Calculated properties

| Compound | Theory | Result |
|---|---|---|
| vapor-phase conversion of VCl4 and SiCl3 into VCl3 and SiCl4 by an abstraction mechanism | ωB97X-D3(BJ) | V–Cl bond distance (reacting bond, first reactant) 2.12 angstrom; Mayer's bond order for the reacting vanadium-chlorine bond in the first-listed reactant 1.20; Hirshfeld charge of V in the first reactant 0.34 e |
| VCl4 + Al(C2H5)3 → V(C2H5)Cl3 + Al(C2H5)2Cl (gas-phase ligand exchange) | ωB97X-D3(BJ) | V–Cl bond distance (reacting bond, first reactant) 2.12 angstrom; Mayer's bond order for the reacting vanadium-chlorine bond in the first-listed reactant 1.20; Hirshfeld charge of V in the first reactant 0.34 e; r(Al-C) for the reacting bond of reactant 2 1.96 angstrom; Mayer bond order of the reacting Al-C bond in the second reactant 1.03; Al Hirshfeld charge (reactant 2) 0.57 e |